First-principles data

Calculations on Zr4PtZn [I422, No. 97] with r2SCAN yield a minimum platinum–zinc bond distance d_min of 2.66 Å and a minimum zirconium–platinum bond distance d_min of 2.87 Å. With r2SCAN, we obtain for Zr3Cu2Zn3 [P-62m, No. 189] a minimum copper–zinc bond distance d_min of 2.60 Å and a minimum zirconium–copper bond distance d_min of 2.72 Å. With r2SCAN, we obtain for MnNbRhSe4 [Cm] a minimum rhodium–selenium bond distance d_min of 2.45 Å, a minimum niobium–selenium bond distance d_min of 2.50 Å and a minimum manganese–selenium bond distance d_min of 2.66 Å. With r2SCAN, we obtain for Ti2Ru5B4 [Pbam, No. 55] a shortest B–B bond length of 1.75 Å, a minimum ruthenium–boron bond distance d_min of 2.12 Å and a minimum titanium–ruthenium bond distance d_min of 2.62 Å. Calculations on Zr6In5Sn [Immm] with r2SCAN yield a minimum zirconium–tin bond distance d_min of 3.09 Å, a minimum zirconium–indium bond distance d_min of 3.10 Å and a shortest In–In bond length of 3.12 Å. With r2SCAN, we obtain for Sc2V3Si4 [P41212, No. 92] a shortest Si–Si bond length of 2.40 Å, a minimum vanadium–silicon bond distance d_min of 2.42 Å and a minimum scandium–silicon bond distance d_min of 2.66 Å. With r2SCAN, we obtain for CuHF3 [P21/c] a minimum hydrogen–fluorine bond distance d_min of 1.05 Å and a minimum copper–fluorine bond distance d_min of 1.90 Å. Calculations on Li2ZrSn3S6 [C2/m] with r2SCAN yield a minimum zirconium–sulfur bond distance d_min of 2.57 Å, a minimum lithium–sulfur bond distance d_min of 2.59 Å and a minimum tin–sulfur bond distance d_min of 2.72 Å. Calculations on C6H4ClIO [P21/c, No. 14] with r2SCAN+rVV10 yield a minimum hydrogen–oxygen bond distance d_min of 0.99 Å, a minimum carbon–hydrogen bond distance d_min of 1.08 Å, a shortest C–C bond length of 1.38 Å, a minimum carbon–oxygen bond distance d_min of 1.38 Å, a minimum carbon–chlorine bond distance d_min of 1.73 Å and a minimum carbon–iodine bond distance d_min of 2.09 Å. With r2SCAN+rVV10, we obtain for TlAuCl2 [R-3m, No. 166] a minimum gold–chlorine bond distance d_min of 2.27 Å and a minimum thallium–chlorine bond distance d_min of 3.11 Å. Calculations on TiFeAl [Pnma, No. 62] with r2SCAN yield a minimum iron–aluminum bond distance d_min of 2.53 Å and a minimum titanium–iron bond distance d_min of 2.53 Å. Calculations on RhAg7 [Fm-3m, No. 225] with r2SCAN yield a shortest Ag–Ag bond length of 2.87 Å and a minimum rhodium–silver bond distance d_min of 2.87 Å.